Calculated properties

According to HISS, Pt on Hf's site in HfZrO4 [Pc] (net spin 1 μB at charge +1 and 0 μB at charge 0) (remark: such values missed their lab check) has an emission FWHM at 0 K for electron capture in charge state +1 of 0.51 eV.
At the RPBE//rev-vdW-DF2 level, dissociation of adsorbed Pt(CH3) into adsorbed Pt(CH2) and an adsorbed H atom on Si-terminated PtSi(011) (axes b < a < c) (remark: the barrier may be too low, as DFT didn't follow the whole path) shows an ETS − EIS, with the adsorbed reactant as initial state of 0.97 eV.
At the PBE0-D3(BJ)//ωB97X-D3(BJ) level, the reaction ZrOBr(g) + e⁻ → ZrO⁻(g) + Br(g) (remark: not checked against measurements) shows an Eth (thermochemical, 0 K) of 3.12 eV.
According to GGA-PBEsol, interstitial O in BN [F-43m] (in the lowest form on its migration path) (remark: not checked against measurements) has a relaxation volume in charge state 0 of 10.1 Å3.
According to PBE0-D3(BJ)/SMD//B3LYP-D4, the aqueous-phase reaction between CH3C(O)OOH and GeHF(GeH3)2 forming CH3COOH and GeF(OH)(GeH3)2 (undissociated molecules at 1 mol/L in pure water, no explicit solvent) (remark: checked against only a few measurements) has a reaction free energy at 25 °C of -371.6 kJ/mol.
At the optB88-vdW//rev-vdW-DF2 level, MoF4 adsorbed on the Mo(321) surface (remark: the same calculation in rev-vdW-DF2 missed its lab check; some starts fell apart, so it may be short-lived) shows an adsorption energy ΔE_ads (exothermic negative) of -5.25 eV and a formation energy, ΔE_form, using solid Mo, HF gas and H2 gas as references of -5.27 eV.
According to HSE06//r2SCAN+rVV10, a single W adatom on bare GaN(10-10) (remark: the same calculation in r2SCAN+rVV10 missed its lab check on barriers; the adatom is metastable, as it's lower once it enters or rearranges the surface; it may sink or react before it hops; assumes that the spin changes freely along the path; functionals disagree on its spin) has a lowest hopping diffusion barrier of 1.034 eV and an activation energy for adatom hopping in the second easiest direction of 2.702 eV.
At the HSE06-D3(BJ)//r2SCAN+rVV10 level, the reaction GeH4(g) + H* → GeH3* + H2(g) (exchange with a surface group; the molecule's Ge atom gives one of its own H atoms to the leaving group, and takes the surface's) at a surface Si atom on H-covered Si(001)-2×1, with one C atom just under the site (2.36 nm² cell) (remark: not checked against measurements) shows an Ea from the adsorbed state of 2.15 eV, a TS energy vs. separated reactants of 1.84 eV, a reverse activation energy from the adsorbed products of 2.27 eV and a max(Ej − Ei) over all states i and later states j of the reaction path, including the desorbed state of 2.15 eV.
At the transition-state theory on rev-vdW-DF2//r2SCAN+rVV10 level, MoCl5 adsorbed on a full inhibitor layer of acetic acid (bound by AcOH + OH* → C2H3O2* + H2O; 4.1 per nm²) on amorphous TiO2 with 4.1 OH per nm² (1.46 nm² cell, gas at 10 Pa) (remark: not checked against measurements; one patch of a glass that a learned potential made; with estimated vibrations) shows a log10 θ_mol,eq (fractional, non-reactive) at 400 °C of -7.9.
According to ωB97M-V//r2SCAN+rVV10, benzotriazole adsorbed on amorphous SiO2 with a methylated surface, used as a model of SiOCH, having 2.8 Si-CH3 and 1.4 OH per square nanometer (1.45 nm² cell) (remark: not checked against measurements; one patch of a glass that a learned potential made; the slab may have a lower form) has a molecular E_ads, negative for exothermic adsorption of -0.94 eV.
According to r²SCAN, the Al-terminated θ-CuAl2(110) / 2 atomic planes of rock-salt TiN(001) / Al-terminated θ-CuAl2(110) junction (listed from the bottom up, matched at 5:12:5 surface cells, strained by up to 2.8%, each crystal's close-packed rows turned from the last one's by 16° then 16°) (remark: an idealized interface) has an interlayer distance between TiN and the upper CuAl2 of 2.19 Å, a minimum N-Al distance at the interface between the TiN and the upper CuAl2 of 1.86 Å, a minimum N-Cu distance at the interface between the TiN and the upper CuAl2 of 1.98 Å, a minimum Ti-Al distance at the interface between the TiN and the upper CuAl2 of 2.73 Å and a minimum Ti-Cu distance at the interface between the TiN and the upper CuAl2 of 2.70 Å.
According to LDA, the wurtzite polymorph of ZnO ((0001) film at +3% biaxial strain, single domain) (remark: not checked against measurements; may be wrong, to judge by measurements) has a d33,f along the film normal of 10.22 pm/V.
According to r²SCAN, an H on metal at interstitial H (charge -1) in low-density amorphous InGaZnO4 (4.75 g/cm³) (remark: such values missed their lab check, which had only other elements; a learned potential made the glass; some sites aren't minima in HSE06; some sites include a lasting rearrangement of the glass; most sites probably have a lower form) has a ²H nuclear quadrupole coupling constant C_Q (mean absolute value, 32 sites) of 0.061 MHz, a magnitude of the ²H NQCC C_Q, lowest of 32 sites of 0.033 MHz, a maximum magnitude of the ²H quadrupolar coupling constant C_Q over 32 sites of 0.092 MHz, a standard deviation (1σ) of the magnitude of the ²H quadrupolar coupling constant C_Q over 32 sites of 0.014 MHz, a size of the quadrupole coupling C_Q of ²H (mean over the 8 sites where it's bonded to 1 Ga) of 0.076 MHz and a size of the quadrupole coupling C_Q of ²H (mean over the 3 sites where it's bonded to 1 Ga and 1 Zn) of 0.062 MHz.
According to scalar-relativistic MP2, an isolated pair of neutral Ca and Ni atoms (lowest electronic state found, head-on collision, by centre-of-mass energy) (remark: not checked against measurements) has a minimum interatomic separation R_min in a collision at 100 eV of 0.901 Å, a minimum interatomic separation R_min in a collision at 300 eV of 0.697 Å, a minimum interatomic separation R_min in a collision at 1000 eV of 0.508 Å and a minimum interatomic separation R_min in a collision at 3000 eV of 0.3396 Å.
At the r2SCAN+rVV10 on rev-vdW-DF2 geometries level, Cu/1H-TaS2 free-standing monolayer with one S2 double vacancy, both S atoms of a column removed (one Cu atom) (remark: not checked against measurements; noisy, as this method makes the sheet falsely magnetic) shows an energy barrier for passing through the monolayer from the landing site of 0.89 eV.
According to RPBE, L10 MgIn (remark: not checked against measurements) has a ρλ along the a axis at constant λ of 7.70 ×10⁻¹⁶ Ω m², a c-axis ρ₀λ figure of merit in the constant-mean-free-path approximation of 8.74 ×10⁻¹⁶ Ω m² and a direction-averaged ρ₀λ product (constant mean free path approximation) of 8.01 ×10⁻¹⁶ Ω m².
According to r²SCAN, wurtzite Al0.67Sc0.33N with B on 16.7% of the cation sites ((0001) film at +3% biaxial strain, one quasi-random Al24Sc16B8N48 cell) (remark: not checked against measurements) has an a-axis lattice constant of 3.317 Å and a c-axis lattice parameter of 4.708 Å.
According to DD-r2SCAN, Ni on Ge's site in diamond-cubic Ge [Fd-3m] (net spin 1 μB at charge -1 and 2 μB at charge -2) (remark: the spin is unsure; such values missed their lab check) has an Eem for electron capture at q = -1 (vertical, if radiative) of 0.25 eV, a vertical photoionization energy for electron emission from charge state -2 of 0.36 eV, an Eem^vert (h⁺ capture, initial q = -2) of 0.34 eV and a Franck-Condon photoionization energy for hole release from charge -1 of 0.45 eV.
According to GGA-PBEsol, Al-substituting S at the [001] symmetric tilt Σ5 (310) grain boundary in CsCl-type RuAl (one solute atom per 0.84 nm²) (remark: not checked against measurements) has a change in Griffith work of interfacial separation per solute atom (Rice-Wang, negative if embrittling), solute at the energetically preferred site on either fracture surface of -0.86 eV.
According to HSE06 at r2SCAN's lattice, a complex of Au at a substitutional site and interstitial O in diamond cubic Si [Fd-3m, no. 227] (charge 0, Cs symmetry, local vibrational mode: the highest of 2, an asymmetric Si-O-Si stretch) has a harmonic mode frequency ω (64-site supercell, Brillouin zone sampled at one point) of 1086 cm^-1.
According to vdW-DF2, Ti(NMe2)4 adsorbed on bare NiSi(010), in the setting Pnma, whose b is the shortest axis (coverage 0.44 per nm², intact) (remark: not checked against measurements; the thin slab distorts; the surface is metastable, as it has a lower form) has an adsorbate binding energy Eb (more negative = stronger binding) of -0.68 eV.
At the RPBE level, an N dangling bond (backed by two Si) near the interface of Si3N4 on the polar faces of Al0.25Ga0.75N (3.3 Å into the amorphous Si3N4 from interface 2, the N face, (000-1), of Al0.25Ga0.75N against Si3N4, total charge 0, reaction: N• + H2 → N-H + H) (remark: one path at one site in one model; the released atom ends up bonded, not free; more than one step, with one saddle converged; the reactants have a lower arrangement; not checked against measurements) shows a forward activation energy of 0.31 eV.
At the ωB97M-V/SMD//B3LYP-D4 level, the fourth intermediate in the aqueous cleavage of the Si-N bond of Si(NH2)3-N(CH3)SiH3 (a cluster model of SiCN) by water (helped by H3PO4) (3 further explicit waters, etchant at 1 mol/L, associative path; at this point: adduct) shows a Si(central)–N(leaving) Wiberg index of 0.68, an IAO atomic charge at the Si centre of 1.70 e and an IAO-derived partial atomic charge on the N being displaced of -1.01 e.
According to GGA-PBEsol, polar orthorhombic (Pca21) Hf0.5Zr0.5O2 with Ti on 6.25% of the cation sites ((001) film at -3% biaxial strain, one quasi-random Hf15Zr15Ti2O64 cell) (remark: not checked against measurements) has an a-axis lattice constant of 5.077 Å, a unit-cell edge b of 4.864 Å and a c-axis lattice parameter of 5.147 Å.